Computed values

formula  symmetry  expt.  method  result
SnS₂O₆  Pa3̄  -  DFT (PBE)  atomic volume 14.8 Å³/atom
MgBr₂  R3̄m  MgBr2 (P-3m1): band gap = 8.2 eV  HSE06@PBE  calculated electronic band gap 5.58 eV
cubic diamond (C)  -  band gap = 5.4 eV (diamond, 300 K)  HSE06@PBE  calculated electronic band gap 5.27 eV
NbW₂CN₂  P3m1  -  PET-OMat-S (machine-learned potential)  E_form -0.10 eV per atom